Calculated properties

[DD-RSH-CAM + a hydrogenic model with r²SCAN's band mass] zinc-blende ZnS (#216), I on the S site (remark: this method missed its lab check): ε(+1/0) − Ev = 4.06 eV, Ec − ε(+1/0) = 0.04 eV [experimental value: ZnS (phase not stated): defect level below the conduction band = 140 meV, or 0.14 eV (for I, donor)]
[HSE06] α-TeO2 (#92), Pd on the Te site (remark: less sure for a partly filled d or f shell; the host's gap may be too narrow): ε(+1/-1) − Ev = 0.78 eV, Ec − ε(+1/-1) = 3.41 eV, ε(-1/-2) − Ev = 1.29 eV, Ec − ε(-1/-2) = 2.90 eV, ε(-2/-3) − Ev = 3.14 eV, Ec − ε(-2/-3) = 1.06 eV
[HSE06 on r²SCAN geometries] extra Mn atom in organosilicate glass (SiCOH) with CH2 as a quarter of its bridges, averaged over cells with only the lowest-energy site of each counted (remark: not checked against measurements; the glass is a bond-switching model): ε(+2/+1) − Ev = 2.63 eV, ε(+1/0) − Ev = 2.91 eV
[r²SCAN with HSE06 band edges] ferroelectric LiTaO3 (#161), Co on the Ta site (remark: less sure for a partly filled d or f shell; the host's gap is unsure; this method missed its lab check): ε(+4/+3) − Ev = 1.00 eV, Ec − ε(+4/+3) = 4.44 eV, ε(+3/+1) − Ev = 1.18 eV, Ec − ε(+3/+1) = 4.25 eV